Simulation summary

We ran DFT (r2SCAN) on Ta3AlC2 MAX phase and found that its N(E) within ~0.4 eV of EF is 0.182 states/eV per atom.